Calculated properties

Formula, Symmetry, System, Method, Remark, Result
Rh interstitial in a-Al3O3N, -, "for q = +3, averaged over cells with only the lowest-energy site of each counted", DFT (r2SCAN), a learned potential made the glass, atoms-in-molecules (AIM) charge on Rh 0.94 e; N↑ − N↓ 0.0 μB
wurtzite aluminum nitride, #186, "nearest-neighbor Hf_Al–V_N pair, total spin moment of 1 μB in the -1 charge state and 0 μB in the -2 charge state", DD-r²SCAN, such values missed their lab check, "energy released on relaxing charge state -1 from the equilibrium geometry of charge state -2 to its own 0.68 eV; HR factor, q = -1, starting at the q = -2 geometry 11; effective vibrational quantum ħΩ at charge -1 along the generalized coordinate Q between charge states -1 and -2 51 meV; energy released on relaxing charge state -2 from the equilibrium geometry of charge state -1 to its own 0.66 eV; HR factor, q = -2, starting at the q = -1 geometry 11; effective vibrational quantum ħΩ at charge -2 along the generalized coordinate Q between charge states -1 and -2 51 meV"
Ge dangling bond back-bonded to three Ge atoms near the HfO2/Ge(001) interface, -, "0.7 Å into the Ge from interface 2, the lower (001) face of Ge against HfO2, total charge 0, reaction: Ge• + HF → Ge-F + H", LC-ωPBE, "one path at one site in one model; the released atom ends up bonded, not free; an end point may not be fully relaxed; not checked against measurements", energy barrier from the initial state to the transition state 0.19 eV
nickel disilicide, #225, "random distribution of Cl on the Si sublattice, Si-site fraction 18%, overall site fraction 12.1/100", DFT (PBEsol), "the lattice partly rebuilt itself on relaxing; a cell changed shape, which a film might not allow", typical spacing from one chlorine atom to the closest other chlorine atom 3.01 Å; typical separation of Cl from its nearest Ni neighbour 2.26 Å; typical separation of Cl from its nearest Si neighbour 2.39 Å; typical spacing from one nickel atom to the closest other nickel atom 3.55 Å; typical separation of Ni from its nearest Si neighbour 2.26 Å; typical spacing from one silicon atom to the closest other silicon atom 2.54 Å
B1 magnesium oxide, -, "nearest-neighbor N_O–Na_Mg pair, charge +3, spin 1/2, about C1 symmetry, nucleus: Mg with 5 O at 1.87 to 2.47 Å and 1 N at 1.96 Å, 1.96 Å from the atom with the most spin", hybrid DFT (HSE06), the isotropic part lacks core polarization, smallest-magnitude principal value of the ²⁵Mg hyperfine tensor -5.15 MHz; ²⁵Mg principal hyperfine coupling constant of intermediate magnitude -5.18 MHz; magnesium-25 hyperfine interaction along the principal axis of strongest coupling -9.90 MHz
ruthenium, #225, "stretched along [100] with all other stress components relaxed to a constant 4 GPa hydrostatic pressure, stress and strain in excess of their hydrostatic values", DFT (PBEsol), not checked against measurements; in r2SCAN an instability sets in before the peak, ideal tensile strength (first maximum of the true stress) 54.2 GPa; engineering tensile strain at peak stress 22.5 %
"Lu-doped layered hexagonal GaN (33.3% of cation sites, layers held flat)", -, "εxx = εyy = +1% referred to the wurtzite phase's (0001) plane, one SQS realization, Ga32Lu16N48", DFT (PBEsol), not checked against measurements, energy referenced to the wurtzite film 275.8 meV per formula unit
"bare NiSi(010), in the setting Pnma, whose b is the shortest axis", -, "N atom (bonded to 2 C and Hf) of intact adsorbed HfCp(NMe2)3, coverage 0.44 per nm²", PBEsol ΔSCF on r²SCAN+rVV10 geometries, "its lab check passed, but had no case like this; the thin slab distorts; the surface is metastable, as it has a lower form", N 1s core-level binding energy relative to EF (calibrated against one experimental peak) 398.28 eV
ZB gallium arsenide, -, "Pd_Ga center, charge -1, spin 1, about C3v symmetry, nucleus: As with 4 Ga at 2.45 to 2.47 Å, 6.18 Å from the atom with the most spin, mean of 6 alike", DD-PBE0 on HSE06 geometries, the ground state is unsure; sensitive to the k-mesh, N↑ − N↓ in the atom's Voronoi cell 0.033 electrons
"amorphous SiO2 bearing F, in a rearranged configuration", -, "one impact of a neutral 50 eV Ar atom, incident at 30° from the normal, on a line that passes 1.22 Å from F at the top and 0.88 Å from O 3.1 Å below the top, slab at 0 K, depths below the host's highest atom, negative above it", r²SCAN molecular dynamics, "one trajectory, not a mean; a learned potential made the glass", E_kin of the projectile at 0.8 fs 50.00 eV; E_kin of the projectile at 5 fs 49.89 eV; E_kin of the projectile at 9.2 fs 48.80 eV; E_kin of the projectile at 13.5 fs 43.70 eV; E_kin of the projectile at 18.2 fs 37.77 eV; E_kin of the projectile at 23 fs 38.62 eV
amorphous InGaZnO4 (cooled at 3 K/ps), -, "In atom (bonded to 5 O; 3.53 Å from the defect) at an O vacancy holding one H (charge -1; as H on metal; the missing O was bonded to 2 In and 1 Zn; nearest metals In at 1.8 Å, In at 1.9 Å, Zn at 2.2 Å, Ga at 3.3 Å and Zn at 3.5 Å)", HSE06 on r²SCAN geometries, "such values missed their lab check, which had only other elements; a learned potential made the glass; it may ionize in a larger cell; metals trap two of the electrons, and in HSE06 such forms are almost never as stable as charge +1", QCC C_Q for In-115 288 MHz
Mg on the Si site at the coincidence interface between tetragonal WSi2(110) and Ti-terminated TiN(111), -, "1 solute per 0.71 nm², 4:9 surface unit cell match, twist angle 0.2°, TiN strain 1.2% and 0.4%", DFT (r2SCAN), "not checked against measurements; an idealized interface, with no sites tried inside the TiN; the conductor would break within itself first", "free-surface segregation energy from a substitutional site in bulk WSi2 (negative if bound), solute on the WSi2 fracture surface -0.90 eV"
"amorphous multicomponent oxide with In, Ga and Zn cations in a mole ratio of 4:1:1", -, "Zn atom (bonded to 4 O; 3.52 Å from the defect) at an O vacancy with one H 4.0 Å away (charge -1; as H on metal; the missing O was bonded to 4 In; the metals nearest to the vacant site are In at 1.7 Å, In at 1.9 Å, In at 2.0 Å, Zn at 3.7 Å and Ga at 3.8 Å)", DFT (r2SCAN), "such values missed their lab check; a learned potential made the glass; metals trap two of the electrons, and in HSE06 such forms are almost never as stable as charge +1; the sign means little, as η is near 1", nuclear quadrupole coupling constant C_Q of ⁶⁷Zn -13.5 MHz; electric-field-gradient (EFG) asymmetry η 0.98
Ca-Nb co-doped wurtzite GaN with 25% Ca and 12.5% Nb on the cation sites, -, "zero external stress, random alloy modelled by one Ga30Ca12Nb6N48 SQS", HSE06 on r²SCAN+rVV10 geometries, this method missed its lab check, computed energy gap (counting any defect levels) 2.35 eV
O-site Cl dopant in a-In2O3, -, "O site, originally CN = 4 with r(O–In) = 2.10, 2.18, 2.21, 2.22 Å", hybrid DFT (HSE06), a learned potential made the glass; not checked against measurements; one site in one model; includes a lasting rearrangement of the glass, "ΔE for filling V_O with ½Cl2 (q = +2 → +1, EF = E_CBM, negative if favorable) -0.92 eV"
Al2O3 on cation-terminated In0.5Ga0.5As(001), -, O atom (bonded to 3 Al at 1.77 to 1.80 Å; 2.3 Å from the defect's centre; 2.7 Å into the amorphous Al2O3 from the interface) at an O vacancy (charge 0; 1.7 Å into the amorphous Al2O3 from the interface) in a stack, hybrid DFT (HSE06), one small model of the interface; the alloy is an ordered stand-in; includes a wider rearrangement of the stack; its carriers may lie in a trap of the stack's own, "q_O (IAO, ground state) -0.90 e"
"α-In2Se3-type Al2S2Se QL, atomic order S-Al-S-Al-Se (bottom first)", -, "the polar form is the one with its fourfold metal below, in a form with sixfold metals and the middle anion off-centre, on its own relaxed lattice", DFT (PBEsol), not checked against measurements, energy measured from that of the polar configuration 54.53 meV per 5-atom cell
"GaN(0001) partially Cl-terminated, 3 Cl to every 4 top-layer Ga", -, "one impact of a neutral 15 eV Ar atom, along the normal, aimed 0.1 Å from the highest Ga atom, closest distance of the line 1.78 Å to Cl 1.8 Å above the top and 1.85 Å to Cl 1.8 Å above the top, with the slab at 0 K, depths taken from the host's highest atom, positive beneath, negative above", r²SCAN molecular dynamics, "one trajectory, not a mean", increase in potential energy at t = 386.5 fs 4.79 eV
Bi at the Σ5 (001) twist boundary in body-centred cubic Mo, -, solute coverage of one atom per 0.99 nm², DFT (r2SCAN), this method missed its lab check, "E_seg,min (from a bulk Mo substitutional site, negative if bound) -1.29 eV"
short-circuited NbN(111)/wz-Al0.86Sc0.14N(0001)/NbN(111) heterostructure with each electrode terminated by its N plane, -, "8 cation planes thick, ordered alloy with zigzag chains of the rarer cation, rock-salt NbN strained to fit the film, single domain, at the interface that the polarization points toward", r²SCAN+rVV10, not checked against measurements; an electrode reconstructed; an interface reacted, out-of-plane separation Δz between the film's outermost cations and the electrode's terminating plane 1.89 Å; buckling of the first electrode layer 0.29 Å; areal Bader charge density of the nearer half of the electrode -5.10 e/nm²; average net charge on the film's outermost nitrogen atoms from Bader analysis -2.29 e; max. height of film N above the film's terminating cation layer -0.45 Å
Cu2O, Pn-3m, "Cl on O's site next to Na on Cu's site, charge +1", DFT (r2SCAN), "such values missed their lab check, which had only other elements", "initial-state Cu 2p core-level shift ΔEB with respect to the perfect crystal for the atom at 2.7 Å from the defect centre 0.58 eV; initial-state Cu 2p core-level shift ΔEB with respect to the perfect crystal for the atom at 2.9 Å from the defect centre 0.73 eV; initial-state Cu 2p BE shift vs. the perfect crystal (avg. of 2 atoms, 3.1 Å from defect center) 0.38 eV; initial-state Cu 2p core-level shift ΔEB with respect to the perfect crystal for the atom at 3.2 Å from the defect centre 0.74 eV; initial-state Cu 2p core-level shift ΔEB with respect to the perfect crystal for the atom at 3.3 Å from the defect centre 0.29 eV; initial-state Cu 2p BE shift vs. the perfect crystal (avg. of 2 atoms, 3.4 Å from defect center) 0.32 eV"
the aqueous cleavage of the Al-O bond of AlCl2(H2O)-OAl(OH)2(H2O) (a cluster model of Al2O3) by water, -, "3 further explicit waters, in pure water, hydrolysis", ωB97M-V/SMD//B3LYP-D4, "this method missed its lab check; includes the metal's uptake of water; the metal may hold too few waters; forms with a further bridge, which can be much lower, were left out", relative electronic energy of the pre-reactive complex (separated reactants set to zero) -108.6 kJ/mol; electronic energy change from isolated reactants to the transition state for aluminum–oxygen bond cleavage -60.7 kJ/mol; electronic energy ΔE of the product complex referenced to the free reactants -87.4 kJ/mol
α-bismuth(III) selenide, -, "Na_i center, growth conditions chosen to minimise the dopant's formation energy, Na chemical potential -1.97 eV referenced to the element", r²SCAN+rVV10 with HSE06 band edges + a hydrogenic model with r²SCAN's band mass, a lower state may be missing; not checked against measurements, "E_f(q = 0, EF = E_VBM) 0.65 eV"
the gas-phase dissociation Hdmae⁺ → NMe2⁺ (rearranged) + CH2CH2OH, -, parent molecule: 2-dimethylaminoethanol, ωB97M-V//ωB97X-D3(BJ), not checked against measurements, fragmentation energy at 0 K 1.55 eV
P42/nmc-phase ZrO2(100) slab between two N-terminated TiN(111) contacts held at the same potential, -, "8 cation planes thick, clamped to the polar phase's lattice, pseudocubic indices, fourfold axis in the plane along the polar phase's long axis, rock-salt TiN strained to fit the film, abrupt single-domain model, at the narrower of its two interfaces", r²SCAN+rVV10, not checked against measurements; an electrode reconstructed; the film reconstructed here, areal density of contacts between zirconium in the film and titanium in the electrode 18.8 per nm²; d_min(Zr_film–Ti_electrode) 2.83 Å; ⟨d⟩ of Zr(film)–Ti(electrode) contacts 3.39 Å
a free-standing (001) film of 6 cation layers cut from polar orthorhombic (Pca21) ZrO2, -, "polar axis c, with 2 × (O replaced by NH) on each face per 27 Å² cell, faces named by its polarization as cut", r²SCAN+rVV10, "not checked against measurements; the film left that phase as it relaxed, and what it became depends on the search; sensitive to the arrangement of H; the k-mesh can miss a band edge", electron affinity of the positive polar surface 1.52 eV; electron affinity (EA) on the face with negative polarisation charge 1.52 eV
interstitial O atom close to the interface between SiO2 and 4H-SiC(11-20), -, "3.5 Å from interface 1 on the a-SiO2 side, q = +1: 1 O + 1 Si neighbours, q = -2: 2 Si neighbours", HISS, one site in one model; a metastable level in HSE06; the defect moves or rebonds away from this site; not converged with the cell's size; its depth differs with its charge; the same calculation in HSE06 missed its lab check, (-1/-2) charge transition level above the VBM of 4H-SiC 0.92 eV
"amorphous multicomponent oxide with In, Ga and Zn cations in a mole ratio of 3:1:1", -, "O atom (bonded to 2 In, 1 Ga and 1 Zn at 1.98 to 2.23 Å), melt-quench model no. 7, without defects", LAK on r²SCAN geometries, such values missed their lab check; a learned potential made the glass, ¹⁷O quadrupole coupling C_Q (eQV_zz/h) -3.34 MHz
zinc-blende ZnSe, -, "nearest-neighbor In_Zn–Li_Zn pair, charge 0, Cs symmetry, local vibrational mode: the 2nd highest of 3", DFT (r2SCAN), -, vibrational frequency in the harmonic approximation 399 cm⁻¹; harmonic frequency calculated in the 64-atom host supercell with one k-point 412 cm⁻¹; vibrational frequency in the harmonic approximation with lithium-6 rather than lithium-7 in the defect centre 429 cm⁻¹
bare Al(111), -, "Co atom (in C11H10Co2O5; bonded to 4 C, and to 3 Al of the surface) of the adsorbed product of the step CCTBA → CO* + C11H10Co2O5* (CCTBA dissociates at its Co-C bond), coverage 0.91 per nm²", r²SCAN+rVV10, the product may have lower forms, min. Co-C bond distance 1.73 Å; longest Co–C bond length 1.98 Å; length of the shortest bond from cobalt to surface aluminum 2.72 Å; maximum bond length r_max(Co–Al_surf) 2.81 Å; height h above the top non-H atom of the adsorbate-free slab 2.6 Å
bare α-Al2O3(0001), -, "Cl atom (bonded to W; Cl-W 2.27 Å) of intact adsorbed WOCl4, coverage 0.73 per nm²", r²SCAN on r²SCAN+rVV10 geometries, "partly dissociated, with a bond stretched by over 18%; at best metastable, as a reacted form is lower; a bond of the surface opens", Bader atomic charge q(Cl) in the electronic ground state -0.43 e
a single Ag adatom on monolayer WS2 under 3% of biaxial tension, -, -, transition-state theory on r²SCAN+rVV10, "this method missed its lab check on barriers; only a scale, as the barrier is under 3 kT", hopping rate per path in the easiest direction at 25 °C 7.1e+10 s⁻¹; hopping rate per path in the easiest direction at 100 °C 1.2e+11 s⁻¹; hopping rate per path in the easiest direction at 250 °C 2.1e+11 s⁻¹; hopping rate per path in the easiest direction at 400 °C 2.8e+11 s⁻¹